DFT results

PET-OMat-S (machine-learned potential) predicts that MnCu2Cl4 (space group #82) has a formation energy of -0.9 eV per atom.
HSE06 predicts that TiNb2SiC4 (space group #156) has a calculated band gap of 0.0 eV.
PBEsol predicts that Cu2TeSe6 (space group #162) (lattice parameters set to Pd2TeSe6 values) (remark: doubtful) has a density of states within about 0.2 eV of the Fermi level of 0.617 states/eV per atom.
HSE06 gives MoNb3N3 (space group #71) a calculated band gap of 0.0 eV.
SevenNet-l3i5 (machine-learned potential) gives TcBa2Se4 (space group #139) (remark: doubtful: it relaxed to a cell whose proportions differ from the given one's by over 8%) a lowest optical phonon at the zone centre (negative if imaginary) of -70.30 cm⁻¹.
r2SCAN+D3(BJ)-ATM gives ScY3O6 (space group #146) a volume of 14 Å³ per atom.
LDA gives Nb2TiSi2 (space group #127) a calculated band gap of 0.0 eV.
MEAM (force field) predicts that Pt2Al3 (space group P-3m1) (+2.4% uniaxial strain along [0001]) has a volume of 16 Å³ per atom.